First-principles data

crystal & space group & system & theory & H–C bond length at the defect [angstrom] \\
\hline
4H-SiC & P63mc & interstitial H, 4H polytype, charge +1, Cs symmetry & PBEsol at r2SCAN's lattice & 1.134 \\